| Compound | Symmetry | Functional | Mean distance from the Ni site to its 6 nearest neighbours [Å] |
|---|---|---|---|
| H2NiO2 | C2/m | rev-vdW-DF2 | 2.071 |
| NiLiI₄ | P2/m, No. 10 | r²SCAN+rVV10 | 2.712 |
| NiBa₄P | P2/m, No. 10 | r²SCAN | 3.131 |
| PdNi₃Te₈ | C2/m, No. 12 | PBEsol | 2.576 |
| Ni₂Ge₃ | C2/c, No. 15 | r²SCAN | 2.372 |
| Ni₅CaSe₆ | C2/m, No. 12 | r²SCAN | 2.527 |
| NiSbSe₄ | C2/m, No. 12 | rVV10 | 2.480 |